Simulation summary

At the PBEsol level, a manganese substitutional on magnesium (MnMg) (site 1 of 4) in rhombohedral Ca3Mg8La (R3m) (1 out of 32) shows a density of states within about 0.4 eV of the Fermi energy of 0.779 states/eV per atom, a spin polarization near the Fermi level of -4.54 %, a net spin magnetization integrated over the cell of 3.941 μB and a maximum site-projected spin moment of 3.993 μB.
According to r2SCAN, neutral interstitial selenium (Se_i) in rhombohedral Y8Si3Te3Se (R-3m) (30 atoms per supercell) has a density of states within about 0.4 eV of the Fermi energy of 0.313 states/eV per atom.